Computed values

Calculations on interstitial C near the interfaces of SiO2 on 4H-SiC(0001) and (000-1) (4.5 Å into the amorphous SiO2 from interface 2, the C face, (000-1), of 4H-SiC against SiO2, bonded to 1 O + 1 Si at charge +2, bonded to 1 O + 2 Si at charge -2, Fermi level at the VBM of 4H-SiC, against graphite) with HSE06 (remark: one site in one model; includes a wider rearrangement of the stack; not checked against measurements) yield a formation energy (charge +1) of 3.86 eV and a formation energy (charge 0) of 4.32 eV.

With optB88-vdW//rev-vdW-DF2, we obtain for PFO on Rh(211) (remark: the same calculation in rev-vdW-DF2 missed its lab check) a formation energy (against H2O(g), PH3(g), HF(g) and H2(g)) of -2.83 eV.

With r2SCAN+rVV10//rev-vdW-DF2, we obtain for OSiO on Mo(321) (remark: the same calculation in rev-vdW-DF2 missed its lab check) a formation energy (against H2O(g), SiH4(g) and H2(g)) of -4.42 eV.

Calculations on F_i in a-In-Ga-Zn-O (In:Ga:Zn = 1:1:2) (fluoride site at q = -1, bond lengths F–Zn 2.10 Å, F–In 2.20 and 2.44 Å, Fermi level at the CBM, relative to ½F2) with r2SCAN (remark: a learned potential made the glass; not checked against measurements; one site in one model) yield a formation energy (charge -1) of -3.37 eV.

With rev-vdW-DF2, we obtain for AlH(acac) adsorbed on the Al/Ni-terminated (110) surface of NiAl (acac: acetylacetonate) (remark: this method missed its lab check) a formation energy (against Al(s), CH4(g), H2O(g) and H2(g)) of 2.44 eV.

Calculations on CH2 on δ-Ni2Si(100), Ni-terminated, in the b < a < c axis setting with optB88-vdW//rev-vdW-DF2 (remark: the same calculation in rev-vdW-DF2 missed its lab check) yield a formation energy (against CH4(g) and H2(g)) of 1.01 eV.

Calculations on surface-bound Ti(CH3)F3 on aluminum-terminated Al3Ti(110) with rev-vdW-DF2 (remark: this method missed its lab check) yield a formation energy (against Ti(s), CH4(g), HF(g) and H2(g)) of -5.80 eV.

Calculations on Mo((CH3)3CNH)(NH2) adsorbed on Mo/N-terminated β-Mo2N(001) with rev-vdW-DF2 (remark: this method missed its lab check; the program warned about an electronic state) yield a formation energy (against Mo(s), CH4(g), NH3(g) and H2(g)) of 0.91 eV.